Calculated properties

Q: What does DFT-HSE06 give for Rb2ZnBr4 (P21/m)?
A: The calculated least direct gap is 4.91 eV and the calculated band gap with spin-orbit coupling is 4.82 eV.

Q: What does r2SCAN+D4 give for Sc3C2 (P-3m1, no. 164)?
A: The net magnetic moment is 0.00 μB per atom.

Task: estimate the DFT-HSE06 result for CsKMg2H2F4 (Pmmm).
Answer: calculated least direct gap 6.73 eV and calculated band gap with spin-orbit coupling 6.73 eV

Task: estimate the DFT-r2SCAN result for CaLa3Rh4O14 (Pmna, no. 53) (remark: the magnetic order is undecided).
Answer: largest atomic moment 0.60 μB, magnetisation 0.00 T, size of the spin polarisation at Fermi level 0.00 % and lead of parallel spins over the best other order -3 meV per magnetic atom

Q: What does Boltzmann equation in r2SCAN give for Ga4As3P (P-43m)?
A: The share of the lattice thermal conductivity that is tunnelling between modes at 300 K by the Boltzmann equation in r2SCAN is 0.99 %, the ratio of the best direction's lattice thermal conductivity to the worst's at 300 K by the Boltzmann equation in r2SCAN is 1.00, the lattice thermal conductivity in its worst direction at 300 K by the Boltzmann equation in r2SCAN is 38.24 W/(m K), the mean width of the phonons, as a share of their frequency, at 300 K by the Boltzmann equation in r2SCAN is 0.56 % and the mean lattice thermal conductivity at 300 K by the Boltzmann equation in r2SCAN is 38.24 W/(m K).

Q: What does DFT-r2SCAN give for Fe5Ga10Ge (P2/m, no. 10)?
A: The largest atomic moment is 3.00 μB, the magnetisation is 0.00 T and the lead of parallel spins over the best other order is -20.1 meV per magnetic atom.

Q: What does DFT-r2SCAN give for RbBiInF6 (F-43m, no. 216)?
A: The calculated band gap is 0.00 eV.

Q: What does r2SCAN, with independent particles give for MnCoSn (Cmcm, no. 63) (gap: HSE06)?
A: The thickness for an optical density of 3 at 193 nm is 47 nm, the film's refractive index n at 193 nm is 1.58 and the film's extinction coefficient k at 193 nm is 2.27.

Q: What does DFT-r2SCAN give for the (11-20) facet of Ta2IrAl3 (P63/mmc, no. 194)?
A: The work function is 4.04 eV.

Q: What does Boltzmann equation in r2SCAN give for B3 ZnO (temperature: 300)?
A: The mean lattice thermal conductivity at 300 K by the Boltzmann equation in r2SCAN is 53.18 W/(m K), the lattice thermal conductivity in its worst direction at 300 K by the Boltzmann equation in r2SCAN is 53.18 W/(m K), the ratio of the best direction's lattice thermal conductivity to the worst's at 300 K by the Boltzmann equation in r2SCAN is 1.00, the mean width of the phonons, as a share of their frequency, at 300 K by the Boltzmann equation in r2SCAN is 0.72 % and the share of the lattice thermal conductivity that is tunnelling between modes at 300 K by the Boltzmann equation in r2SCAN is 0.50 %.
Measurements on ZnO (P63mc) find a thermal conductivity of 0.6 W/(cm K).

Task: estimate the r2SCAN+rVV10 result for the (001) facet of Ca2(O2)F2 (C2/m, no. 12).
Answer: ionization potential 5.52 eV

Q: What does AMSET without the carriers' screening of phonons (r2SCAN's bands fitted to HSE06's, with spin-orbit coupling) give for NaInSb3As (Pnma, no. 62) (temperature: 300, bands: hse06, carriers: electrons, doping: 19)?
A: The mobility of electrons at 300 K by AMSET is 77 cm²/(V s), the mobility of electrons at 300 K by AMSET along the second-best axis is 79 cm²/(V s), the share of polar phonons in the pure crystal's scattering of electrons at 300 K is 94 %, the rate at which polar phonons scatter electrons in the pure crystal at 300 K is 49.2 per ps, the mobility with 10¹⁹ electrons per cm³ at 300 K by AMSET is 60 cm²/(V s) and the conductivity with 10¹⁹ electrons per cm³ at 300 K by AMSET is 97 S/cm.